First-principles data

clean Cu(111) surface, reaction Mo(NtBu)2(NMe2)2 → Mo(NtBu)2(NMe2)* + NMe2* (Mo(NtBu)2(NMe2)2 = bis(tert-butylimido)bis(dimethylamido)molybdenum), in-plane cell area 1.48 nm², pressure of the gas 10 Pa / transition-state theory on r2SCAN+rVV10 (remark: this method missed its lab check on sticking probabilities) / Arrhenius activation energy referenced to the adsorbed state at 250 °C 0.80 eV / log10(A / s⁻¹) for the reaction from the adsorbed state at 250 °C 13.8 / lg(k/s⁻¹) for the reaction starting from the adsorbed state, 250 °C 6.0 / decadic logarithm of the reverse reaction rate constant, k in s⁻¹, at 250 °C 0.6 / log10 of the forward rate per site in s⁻¹ at 250 °C, ignoring the reverse reaction 4.1
bare TiN(100), reaction Ru(EtCp)(dmpd) → Ru(EtCp)* + dmpd* (Ru(EtCp)(dmpd) = (2,4-dimethylpentadienyl)(ethylcyclopentadienyl)ruthenium) at a full inhibitor layer of bis(dimethylamino)dimethylsilane (bound by SiMe2(NMe2)2 → SiC4H12N* + C2H6N*; 1.1 per nm²), less one molecule per cell,, 1.78 nm² cell, gas at 10 Pa / transition-state theory on optB88-vdW//r2SCAN+rVV10 (remark: not checked against measurements; from a constrained structure, not a true saddle; its electronic state is in doubt; with estimated vibrations) / Arrhenius activation energy referenced to the adsorbed state at 250 °C 2.37 eV / lg(k/s⁻¹) for the reaction starting from the adsorbed state, 250 °C -9.3
clean Pt(111) surface, reaction Hf(NEtMe)4 → C12H31HfN4* + H* (by C-H scission; Hf(NEtMe)4 = tetrakis(ethylmethylamido)hafnium), in-plane cell area 1.07 nm², pressure of the gas 10 Pa / transition-state theory on r2SCAN+rVV10 (remark: this method missed its lab check on sticking probabilities; crowded by its periodic images; its electronic state is in doubt; with estimated vibrations) / Arrhenius activation energy referenced to the adsorbed state at 250 °C 0.63 eV / log10(A / s⁻¹) for the reaction from the adsorbed state at 250 °C 13.1 / lg(k/s⁻¹) for the reaction starting from the adsorbed state, 250 °C 7.1 / decadic logarithm of the reverse reaction rate constant, k in s⁻¹, at 250 °C 5.0 / log10 of the reactive sticking probability at 250 °C 0.0
amorphous Si3N4 with 4.3 NH2 and 4.3 NH per nm², carrying the product of N-H* + Mo(NMe2)4 → N-Mo(NMe2)3* + HNMe2, reaction Mo(NMe2)3* + H2 → MoH(NMe2)2* + HNMe2, in-plane cell area 1.16 nm², pressure of the gas 10 Pa / transition-state theory on optB88-vdW//r2SCAN+rVV10 (remark: not checked against measurements; its edge-sharing tetrahedra may be unusually reactive; one patch of a glass that a learned potential made; the reference surface relaxed to a lower form; the slab has a lower form) / Arrhenius activation energy referenced to the adsorbed state at 250 °C 1.01 eV / lg(k/s⁻¹) for the reaction starting from the adsorbed state, 250 °C 3.5 / log10 of the reactive sticking probability at 250 °C -13.0
a-SiO₂ with an OH site density of 4.1 sites/nm², reaction O-H* + WF6 → O-WF5* + HF at a full inhibitor layer of bis(dimethylamino)dimethylsilane (bound by SiMe2(NMe2)2 + H* → SiC4H12N* + C2H7N; 2.1 per nm²), in-plane cell area 1.45 nm², pressure of the gas 10 Pa / transition-state theory on r2SCAN+rVV10 (remark: not checked against measurements; one patch of a glass that a learned potential made; the slab has a lower form; with estimated vibrations) / Arrhenius activation energy referenced to the adsorbed state at 400 °C 0.97 eV / log10(A / s⁻¹) for the reaction from the adsorbed state at 400 °C 10.5 / lg(k/s⁻¹) for the reaction starting from the adsorbed state, 400 °C 3.3 / decadic logarithm of the reverse reaction rate constant, k in s⁻¹, at 400 °C 7.5 / log10 of the reactive sticking probability at 400 °C -10.0
clean W(110) surface, reaction HfCp(NMe2)3 → C11H22HfN3* + H* (by C-H scission; HfCp(NMe2)3 = (cyclopentadienyl)tris(dimethylamido)hafnium) at a full inhibitor layer of benzenethiol (bound by PhSH → C6H5* + S* + ½ H2; 2.0 per nm²), in-plane cell area 1.48 nm², pressure of the gas 10 Pa / transition-state theory on optB88-vdW//r2SCAN+rVV10 (remark: not checked against measurements; with estimated vibrations) / Arrhenius activation energy referenced to the adsorbed state at 250 °C 0.64 eV / lg(k/s⁻¹) for the reaction starting from the adsorbed state, 250 °C 2.0 / log10 of the reactive sticking probability at 250 °C -7.0
OH-covered wurtzite CoO(0001) (5.7 bridging OH/nm²) as a model for the native oxide on Co, reaction C6H6N* + H2 → aniline + H* at a full inhibitor layer of aniline (bound by aniline + OH* → C6H6N* + H2O; 3.6 per nm²), in-plane cell area 1.40 nm², pressure of the gas 10 Pa / transition-state theory on rev-vdW-DF2//r2SCAN+rVV10 (remark: r2SCAN+rVV10 missed its lab check on layers' densities and losses; includes a rearrangement of the surface; the reference surface relaxed to a lower form; the surface rearranged as it relaxed; this method nearly closes the oxide's gap) / Arrhenius activation energy referenced to the adsorbed state at 250 °C 0.55 eV / lg(k/s⁻¹) for the reaction starting from the adsorbed state, 250 °C 5.8
Si(100) (2×1) reconstructed surface with every dimer atom capped by one H, reaction EtOH → OEt* + H* (by O-H scission, opening one of the surface's Si-Si bonds; EtOH = ethanol), in-plane cell area 1.18 nm², pressure of the gas 10 Pa / transition-state theory on rev-vdW-DF2//r2SCAN+rVV10 (remark: this method missed its lab check on sticking probabilities) / Arrhenius activation energy referenced to the adsorbed state at 250 °C 1.04 eV / lg(k/s⁻¹) for the reaction starting from the adsorbed state, 250 °C 1.6 / decadic logarithm of the reverse reaction rate constant, k in s⁻¹, at 250 °C -3.7 / log10 of the reactive sticking probability at 250 °C -11.9
a-HfO₂ with an OH site density of 6.7 sites/nm², reaction [C6H6N]* + HfCp2Me2 → Me* + [C6H6N]Hf(C5H5)2Me (HfCp2Me2 = bis(cyclopentadienyl)dimethylhafnium) at a full inhibitor layer of aniline (bound by aniline + OH* → C6H6N* + H2O; 4.2 per nm²), in-plane cell area 1.19 nm², pressure of the gas 10 Pa / transition-state theory on ωB97M-V//r2SCAN+rVV10 (remark: not checked against measurements; one patch of a glass that a learned potential made; with estimated vibrations) / Arrhenius activation energy referenced to the adsorbed state at 250 °C 2.00 eV / lg(k/s⁻¹) for the reaction starting from the adsorbed state, 250 °C -8.0 / decadic logarithm of the reverse reaction rate constant, k in s⁻¹, at 250 °C -5.1 / Ea,des of the gaseous product at 250 °C (Arrhenius) 1.06 eV / 250 °C desorption rate constant of the gaseous product, as log10(k/s⁻¹) 9.5 / log10 of the reactive sticking probability at 250 °C -19.1
clean Ru(0001) surface, reaction Ru(dmpd)2 → C14H21Ru* + H* (by C-H scission; Ru(dmpd)2 = bis(2,4-dimethylpentadienyl)ruthenium) at a full inhibitor layer of (dimethylamino)trimethylsilane (bound by SiMe3(NMe2) → SiC5H14N* + ½ H2; 1.9 per nm²), less one molecule per cell,, in-plane cell area 1.57 nm², pressure of the gas 10 Pa / transition-state theory on r2SCAN+rVV10 (remark: not checked against measurements; the inhibitors move aside, over an unknown barrier; with estimated vibrations) / Arrhenius activation energy referenced to the adsorbed state at 250 °C 0.06 eV / log10(A / s⁻¹) for the reaction from the adsorbed state at 250 °C 13.1 / lg(k/s⁻¹) for the reaction starting from the adsorbed state, 250 °C 12.5 / decadic logarithm of the reverse reaction rate constant, k in s⁻¹, at 250 °C 6.7 / log10 of the reactive sticking probability at 250 °C 0.0
bare Mo(110), reaction Ru(tmm)(CO)3 → Ru(tmm)(CO)2* + CO* (Ru(tmm)(CO)3 = tricarbonyl(trimethylenemethane)ruthenium) at a full inhibitor layer of aniline (bound by aniline → C6H6N* + ½ H2; 2.6 per nm²), 1.54 nm² cell, gas at 10 Pa / transition-state theory on optB88-vdW//r2SCAN+rVV10 (remark: not checked against measurements; from a constrained structure, not a true saddle; the inhibitors move aside, over an unknown barrier; the top may be a constrained point on the way into the layer; with estimated vibrations) / Arrhenius activation energy referenced to the adsorbed state at 250 °C 1.22 eV / lg(k/s⁻¹) for the reaction starting from the adsorbed state, 250 °C -1.0 / decadic logarithm of the reverse reaction rate constant, k in s⁻¹, at 250 °C 4.1 / log10 of the forward rate per site in s⁻¹ at 250 °C, ignoring the reverse reaction -9.6
hydroxylated monoclinic ZrO2(-111), with 4.5 bridging OH per nm², reaction O-H* + MoO2Cl2 → O-MoO2Cl* + HCl at a full inhibitor layer of trimethoxy(propyl)silane (bound by Si(nPr)(OMe)3 + H* → SiC5H13O2* + CH4O; 2.3 per nm²), less one molecule per cell,, 1.33 nm² cell, gas at 10 Pa / transition-state theory on rev-vdW-DF2//r2SCAN+rVV10 (remark: not checked against measurements; an unconfirmed saddle; with estimated vibrations) / Arrhenius activation energy referenced to the adsorbed state at 400 °C 0.49 eV / lg(k/s⁻¹) for the reaction starting from the adsorbed state, 400 °C 9.5 / decadic logarithm of the reverse reaction rate constant, k in s⁻¹, at 400 °C 8.4 / log10 of the reactive sticking probability at 400 °C 0.0